Computed values

When a slab model of the monoclinic ZrO2 (-111) surface (P21/c, free-standing, 5 cation layers) (in-plane lattice constants optimized, areas taken before relaxation, unpassivated) is calculated with r2SCAN+rVV10 (remark: this method missed its lab check), the cation interlayer relaxation Δd_1,2 vs. bulk (counted from the surface inward, top and bottom averaged) is 1.0 % and the cation interlayer relaxation Δd_2,3 vs. bulk (counted from the surface inward, top and bottom averaged) is 0.8 %.

We ran r2SCAN+rVV10 on a slab model of the orthorhombic Pca21 Hf0.5Zr0.5O2 (101) surface (free-standing, 8 cation layers) (1:1 replacement of O with NH on both faces, 1 per face per 37 Å² cell, Hf and Zr occupying alternate planes, polar along c) (remark: not checked against measurements) and found that its (d_1,2 − d_bulk)/d_bulk for cation planes numbered from the +P face is -24.6 %, its (d_2,3 − d_bulk)/d_bulk for cation planes numbered from the +P face is 11.6 %, its (d_3,4 − d_bulk)/d_bulk for cation planes numbered from the +P face is -3.9 %, its (d_4,5 − d_bulk)/d_bulk for cation planes numbered from the +P face is 1.7 %, its (d_5,6 − d_bulk)/d_bulk for cation planes numbered from the +P face is 1.7 % and its (d_6,7 − d_bulk)/d_bulk for cation planes numbered from the +P face is 5.0 %.

We ran r2SCAN+rVV10 on a slab model of the monoclinic HfO2 (111) surface (P21/c, free-standing, 5 cation layers) (H2O coverage of 1 per 49 Å² on each side) (remark: not checked against measurements) and found that its cation interlayer relaxation Δd_1,2 vs. bulk (counted from the surface inward, top and bottom averaged) is 0.2 % and its cation interlayer relaxation Δd_2,3 vs. bulk (counted from the surface inward, top and bottom averaged) is 0.3 %.